r2SCAN with HSE06 band edges run on DyNbO4 (space group I41/a), W on Nb's site, in the growth that favours it most finished: defect formation energy of the +1 charge state for E_F at the valence band edge = -3.68 eV, defect formation energy of the 0 charge state for E_F at the valence band edge = 0.51 eV, defect formation energy of the -1 charge state for E_F at the valence band edge = 5.59 eV
r2SCAN with HSE06 band edges run on BaSiO3 (space group R-3m), Al on Si's site, site 6c at 0 0 0.38, in the growth that favours it most (remark: further charges may be stable; Its formation energy is below zero at every Fermi level, so either the crystal takes up this defect in bulk, or a competing phase that would limit it isn't listed) finished: defect formation energy of the 0 charge state for E_F at the valence band edge = -0.28 eV, defect formation energy of the -1 charge state for E_F at the valence band edge = 0.71 eV
r2SCAN with HSE06 band edges run on Zn3Mo2O9 (space group P21/m), Nb on Mo's site, site 2e at 0.83 0.25 0.28, in the growth that favours it most (remark: further charges may be stable) finished: defect formation energy of the 0 charge state for E_F at the valence band edge = 2.42 eV, defect formation energy of the -1 charge state for E_F at the valence band edge = 3.36 eV
r2SCAN with HSE06 band edges run on NbO4Sc (space group Pnc2, #30), Cl substituting for O, Wyckoff 4c, x = 0.19, y = 0.21, z = 0.29, in the chemical potential limit that most favors the defect (remark: further charges may be stable) finished: defect formation energy of the +1 charge state for E_F at the valence band edge = -2.04 eV
r2SCAN with HSE06 band edges run on Er2Ge2O7 (space group P41212, #92), Ge self-interstitial, at the allowed chemical potentials that minimize its formation energy (remark: further charges may be stable) finished: defect formation energy of the +1 charge state for E_F at the valence band edge = 1.73 eV
r2SCAN with HSE06 band edges run on Ba2Bi2O7 (space group Imma, #74), Mn substituting for Bi, 4b (0, 0, 0.5), μ_i set by the competing phases the host would decompose into (remark: further charges may be stable) finished: defect formation energy of the +2 charge state for E_F at the valence band edge = 0.68 eV, defect formation energy of the +1 charge state for E_F at the valence band edge = 1.30 eV
r2SCAN with HSE06 band edges run on pyrochlore Hf2La2O7, Hf-site vacancy, at the allowed chemical potentials that minimize its formation energy finished: defect formation energy of the +4 charge state for E_F at the valence band edge = 1.30 eV
r2SCAN with HSE06 band edges run on zircon-type O4VY, vanadium-on-Y antisite defect, at the allowed chemical potentials that minimize its formation energy finished: defect formation energy of the +2 charge state for E_F at the valence band edge = -2.24 eV, defect formation energy of the +1 charge state for E_F at the valence band edge = -0.68 eV, defect formation energy of the 0 charge state for E_F at the valence band edge = 1.49 eV, defect formation energy of the -1 charge state for E_F at the valence band edge = 5.29 eV
r2SCAN with HSE06 band edges run on cubic O3SrTi, Cr substituting for Sr, at the allowed chemical potentials that minimize its formation energy (remark: The perfect crystal gains by a distortion that a defect or a carrier set off in another calculation, so it is probably unstable at 0 K, and these numbers are for the undistorted form) finished: defect formation energy of the +2 charge state for E_F at the valence band edge = -2.73 eV, defect formation energy of the +1 charge state for E_F at the valence band edge = -1.61 eV, defect formation energy of the 0 charge state for E_F at the valence band edge = 1.51 eV
r2SCAN with HSE06 band edges run on beta-NOTa, C substituting for O, at the allowed chemical potentials that minimize its formation energy (remark: further charges may be stable) finished: defect formation energy of the +2 charge state for E_F at the valence band edge = 0.08 eV
r2SCAN with HSE06 band edges run on pyrochlore O7Ti2Tm2, Nb substituting for Ti, at the allowed chemical potentials that minimize its formation energy (remark: further charges may be stable) finished: defect formation energy of the +1 charge state for E_F at the valence band edge = -2.82 eV
r2SCAN with HSE06 band edges run on Li5O5Ta (space group C2/m, #12), W substituting for Ta, at the allowed chemical potentials that minimize its formation energy finished: defect formation energy of the +1 charge state for E_F at the valence band edge = -3.10 eV, defect formation energy of the 0 charge state for E_F at the valence band edge = 0.75 eV, defect formation energy of the -1 charge state for E_F at the valence band edge = 5.36 eV
r2SCAN with HSE06 band edges run on Ge3O4 (space group P42/mbc), S on O's site, site 8g at 0.33 0.83 0.25, in the growth that favours it most (remark: further charges may be stable) finished: defect formation energy of the +1 charge state for E_F at the valence band edge = 0.75 eV
r2SCAN with HSE06 band edges run on Li2NbO6Ta (space group R3, #146), Nb-site vacancy, at the allowed chemical potentials that minimize its formation energy (remark: further charges may be stable) finished: defect formation energy of the +3 charge state for E_F at the valence band edge = 2.24 eV, defect formation energy of the +1 charge state for E_F at the valence band edge = 5.53 eV
r2SCAN with HSE06 band edges run on Al2SiO5 (space group Pnnm), N on O's site, site 4g at 0.42 0.64 0, in the growth that favours it most finished: defect formation energy of the +2 charge state for E_F at the valence band edge = 0.55 eV
r2SCAN with HSE06 band edges run on Ga3N4Sc (space group Cm, #8), C substituting for N, at (0.31, 0, 0.3) on Wyckoff site 2a, growth optimized to form this defect finished: defect formation energy of the +3 charge state for E_F at the valence band edge = -0.41 eV
r2SCAN with HSE06 band edges run on NbO5V (space group Pnma, #62), O-site vacancy, at (0, 0, 0) on Wyckoff site 4a, growth optimized to form this defect (remark: further charges may be stable; The perfect crystal gains by a distortion that a defect or a carrier set off in another calculation, so it is probably unstable at 0 K, and these numbers are for the undistorted form) finished: defect formation energy of the +1 charge state for E_F at the valence band edge = -1.32 eV
r2SCAN with HSE06 band edges run on cubic BaO3Sn (space group Pm-3m, #221), Sn self-interstitial, at the allowed chemical potentials that minimize its formation energy (remark: further charges may be stable) finished: defect formation energy of the +4 charge state for E_F at the valence band edge = -1.63 eV, defect formation energy of the +3 charge state for E_F at the valence band edge = 0.03 eV, defect formation energy of the +2 charge state for E_F at the valence band edge = 2.07 eV, defect formation energy of the +1 charge state for E_F at the valence band edge = 4.55 eV, defect formation energy of the 0 charge state for E_F at the valence band edge = 7.05 eV
r2SCAN with HSE06 band edges run on monoclinic HfO2, interstitial C, at the allowed chemical potentials that minimize its formation energy (remark: further charges may be stable) finished: defect formation energy of the +3 charge state for E_F at the valence band edge = -2.30 eV, defect formation energy of the +2 charge state for E_F at the valence band edge = -0.95 eV
r2SCAN with HSE06 band edges run on Ca3N3V (space group Cmcm, #63), O substituting for N, 8g position, fractional coordinates 0.19, 0.62, 0.25, growth environment where the defect forms most readily (remark: further charges may be stable) finished: defect formation energy of the +1 charge state for E_F at the valence band edge = -0.36 eV
r2SCAN with HSE06 band edges run on F2Mg2O3Se (space group Pnma, #62), F-on-O antisite defect, Wyckoff 4c, x = 0.16, y = 0.25, z = 0.1, in the chemical potential limit that most favors the defect finished: defect formation energy of the 0 charge state for E_F at the valence band edge = 1.22 eV
r2SCAN with HSE06 band edges run on BaO21V8 (space group P-1, #2), Si substituting for vanadium, most favourable growth environment for this defect, position 2i, (x, y, z) = (0.46, 0.18, 0.08) (remark: further charges may be stable) finished: defect formation energy of the +2 charge state for E_F at the valence band edge = -0.17 eV, defect formation energy of the 0 charge state for E_F at the valence band edge = 2.61 eV, defect formation energy of the -1 charge state for E_F at the valence band edge = 4.16 eV
r2SCAN with HSE06 band edges run on Ba2O6SrTe (space group R-3, #148), vanadium substituting for Te, at the allowed chemical potentials that minimize its formation energy (remark: further charges may be stable) finished: defect formation energy of the +1 charge state for E_F at the valence band edge = 0.20 eV, defect formation energy of the 0 charge state for E_F at the valence band edge = 2.14 eV, defect formation energy of the -1 charge state for E_F at the valence band edge = 3.72 eV, defect formation energy of the -2 charge state for E_F at the valence band edge = 7.75 eV
r2SCAN with HSE06 band edges run on Ge3Mg2O8 (space group C2/m, #12), Al substituting for Ge, at (0, 0, 0) on Wyckoff site 2a, growth optimized to form this defect (remark: further charges may be stable) finished: defect formation energy of the +1 charge state for E_F at the valence band edge = 2.56 eV